{"compound": "tantalum disulfide (0001) [P6_3/mmc] grown on Hf3AlN(001) [Cmcm]", "method": "r2SCAN+rVV10", "separation work [J m-2]": 2.76, "shortest interfacial contact distance [Å]": 2.48, "ΔΦ (film relative to the substrate) [eV]": 2.38}
{"compound": "V11TiB8C4", "space_group": "No. 65", "method": "r2SCAN meta-GGA", "formation energy [eV atom⁻¹]": -0.8}
{"compound": "Nb2YK2CsO8", "space_group": "No. 164", "method": "r2SCAN meta-GGA", "formation energy [eV atom⁻¹]": -2.9}
{"compound": "palladium monosilicide (011) [Pnma] grown on dysprosium oxide (110) [Ia-3]", "method": "r2SCAN+rVV10", "remark": "this method failed a lab check: work of separation", "separation work [J m-2]": 1.63}
{"compound": "barium tungstate (001) [I4_1/a] grown on copper vanadium selenide (100) [P-43m]", "method": "r2SCAN+rVV10", "shortest interfacial contact distance [Å]": 2.03}
{"compound": "P63/mmc Ru(10-11) on F-43m BAs(110)", "method": "r2SCAN+rVV10 with HSE06 band edges", "remark": "this method failed a lab check: a barrier's change between two metals on one substrate", "n-type SBH [eV]": 1.24, "p-type SBH [eV]": 0.511}
{"compound": "Ba3Sn on amorphous SiO2", "method": "r2SCAN with HSE06 band edges", "remark": "a learned potential made the glass; doubtful", "p-type SBH [eV]": 6.56}
{"compound": "sodium bromide (100) [Fm-3m]/silver gallium sulfide (101) [I-42d]", "method": "r2SCAN+rVV10 with HSE06 band edges", "band offset VBM(film) − VBM(substrate) [eV]": -1.15, "band offset CBM(film) − CBM(substrate) [eV]": 1.91}